crystal, space group, system, functional, remark, result
MoSSe, P6₃mc, -, GFN1-xTB (tight binding), doubtful: it relaxed to a cell whose proportions differ from the given one's by over 8%, hole mass (harmonic mean over directions) 1.289 m_e
Ag₂TaNbO₆, R3̄, -, GGA-PBEsol, -, hole mass (harmonic mean over directions) 1.637 m_e; shear modulus (Hill average) 68.29 GPa; Young's modulus (Hill average) 183.4 GPa; elastic constant C11 300.4 GPa; elastic constant C12 129.2 GPa
BaPbSn₂O₆, P4/mmm, -, LDA, doubtful, hole mass (harmonic mean over directions) 1.402 m_e
InGa3Al2N6, Cm, -, GGA-PBE, -, hole mass (harmonic mean over directions) 0.634 m_e
ordered Mg₀.₅Hg₀.₅S, P4̄m2, with the lattice vectors of CdHgS₂, r²SCAN, -, hole mass (harmonic mean over directions) 0.406 m_e
SnSSe, -, two-dimensional structure, LDA, -, hole mass (harmonic mean over directions) 0.378 m_e
Be₂Zn₃S₃Se₂, R3m, -, GGA-PBEsol, -, hole mass (harmonic mean over directions) 0.450 m_e
Al₄Te₂SeS, P3m1, with the lattice vectors of Ga₄Te₂SeS, LDA, -, hole mass (harmonic mean over directions) 0.296 m_e